{"formula": "AlB2-type TiB2", "sg": "P6/mmm", "xc": "DFT (PBE)", "formation energy per atom [eV/atom]": -1.06, "observed": "formation enthalpy -323.84 kJ/mol (AlB2 type, 298 K)"}
{"formula": "TaSb2", "sg": "I4/mcm", "xc": "DFT (r2SCAN)", "formation energy per atom [eV/atom]": -0.06}
{"formula": "TaNb₂CN₂", "sg": "#187", "xc": "DFT (r2SCAN)", "formation energy per atom [eV/atom]": -1.01}
{"formula": "ordered YSb₀.₇₅P₀.₂₅", "sg": "#221", "xc": "PET-OMAD-S (machine-learned potential)", "formation energy per atom [eV/atom]": -1.26}